Task: estimate the ωB97X-D3(BJ) result for gaseous VEt3(OH)⁻ (triplet, anion of: triethyl(hydroxo)vanadium).
Answer: vanadium–carbon distance (centre to ligand) 2.112 angstrom, distance between the vanadium and oxygen atoms 1.889 angstrom, smallest C–V–C bond angle 105 °, maximum C–V–C valence angle 108 °, minimum C-V-O angle 109 ° and widest C–V–O angle 115 °